Simulation summary

Formula	System	Method	Remark	Mean optical permittivity
(Y, V) co-doped monoclinic HfO2 (P21/c) with 9.38% Y and 9.38% V on the cation sites	0 GPa, Hf26Y3V3O64 quasirandom supercell, single configuration	PBEsol	not checked against measurements	5.32
Hf0.5Zr0.5O2, tetragonal, S.G. P42/nmc, cation sites 3.12% Sr and 6.25% Ta	0 GPa, Zr15Hf14Ta2SrO64 quasirandom supercell, single configuration	HSE06	not checked against measurements; the tetragonal cell is distorted, and is tetragonal only on average	4.60
Hf0.5Zr0.5O2, tetragonal, S.G. P42/nmc, cation sites 6.25% Zn and 6.25% W	0 GPa, Hf14Zr14Zn2W2O64 quasirandom supercell, single configuration	r²SCAN	not checked against measurements; the tetragonal cell is distorted, and is tetragonal only on average; the cell is held, and may deform if free	4.89
tetragonal (P42/nmc) ZrO2 with Pr on 12.5% of the cation sites and compensating vacancies on 3.12% of the O sites	stress-free, one quasi-random Zr28Pr4O62 cell	PBEsol	not checked against measurements	5.45
(Sc, P) co-doped monoclinic HfO2 (P21/c) with 3.12% Sc and 3.12% P on the cation sites	0 GPa, Hf30ScPO64 quasirandom supercell, single configuration	r2SCAN+rVV10	not checked against measurements	4.47
silicon-doped Hf0.75Zr0.25O2, monoclinic P21/c polymorph, 3.12% cation-site doping	0 GPa, Hf23Zr8SiO64 quasirandom supercell, single configuration	PBEsol	not checked against measurements	5.00
tetragonal (P42/nmc) Hf0.5Zr0.5O2 with Sr on 3.12% of the cation sites, compensating vacancies on 1.56% of the O sites and uncompensated vacancies on 3.12% of the O sites	stress-free, one quasi-random Zr16Hf15SrO61 cell	r²SCAN	not checked against measurements; the tetragonal cell is distorted, and is tetragonal only on average	5.27
monoclinic (P21/c) HfO2 with N on 3.12% of the anion sites and H on 3.12% of the anion sites	stress-free, Hf32O60N2H2 cell	HSE06	not checked against measurements	4.36
m-ZrO2 (space group P21/c) with substitutional Al at 6.25% of cation sites and H at 3.12% of anion sites	0 GPa, Zr30Al2O62H2 quasirandom supercell, single configuration	HSE06	not checked against measurements	4.46
monoclinic Hf0.5Zr0.5O2 of space group P21/c doped with La (12.5% of cation sites) and Ti (6.25% of cation sites), compensated by vacancies on 3.12% of O sites	0 GPa, Hf13Zr13La4Ti2O62 quasirandom supercell, single configuration	r2SCAN+rVV10	not checked against measurements	4.77
Na-doped monoclinic Hf0.5Zr0.5O2 (P21/c) with Na on 6.25% of cation sites and charge-compensating vacancies on 4.69% of O sites	0 GPa, Hf15Zr15Na2O61 quasirandom supercell, single configuration	PBEsol	not checked against measurements	4.90
polar Pca2₁ Hf0.5Zr0.5O2 with cation-site fractions of 6.25% Mg and 12.5% Ta	0 GPa, Hf13Zr13Ta4Mg2O64 quasirandom supercell, single configuration	r²SCAN	not checked against measurements	4.88